α-AlF3(01-12) at its fivefold site, ligand transfer F* + AlCl(CH3)2 → CH3* + AlFCl(CH3), which hands CH3 to a top Al atom (originally bonded to 5 F; already with 1 CH3 in place of as many F), 1.92 nm² cell | r2SCAN+rVV10 (remark: the ligand ends on another atom) | final-state C-Al distance between the intended bonding atoms: 3.83 Å
O interstitial in amorphous In-Zn-O (In:Zn = 1:3), site hosting a peroxo group at defect charge 0, one O having Zn neighbors at 1.98 and 2.00 Å, its partner Zn at 1.99 Å and In at 2.14 Å | DFT-r2SCAN (remark: a learned potential made the glass; not checked against measurements, and a related check on crystals missed; the RPA puts such levels lower in energy; one site in one model; includes a lasting rearrangement of the glass) | transition level (2−/0) below E_c: 0.44 eV